According to HSE06, B2 Mg1 O4 (space group I41/acd) has a calculated band gap of 6.0 eV.
At the r²SCAN level, a (110)-oriented surface of B4 Ba1 Os4 (space group P42/n) shows a surface energy of 1.5 J/m2.
At the r²SCAN level, Be1 Pt6 Rh1 Si1 Ti1 (space group I4mm) shows a highest zone-centre line's slope with pressure of 4.19 cm⁻¹ per GPa, a highest zone-centre line's Grüneisen parameter of 2.11, a highest Raman-active line's slope with pressure of 4.19 cm⁻¹ per GPa, a least Grüneisen parameter of a zone-centre line above 50 cm⁻¹ of 1.64, a bulk modulus under hydrostatic pressure of 233 GPa and a highest vibration at Γ, without the longitudinal shift of 463 cm⁻¹.
According to Meep, on r2SCAN+rVV10 with the gap of HSE06, Zn2Ru5Te12 (space group Pmn21) (gap: HSE06, wavelength: 365, period: 100, width: 30, height: 100) has a wire-grid extinction ratio at 365 nm of 36.2 dB and a wire-grid transmittance at 365 nm of 70 %.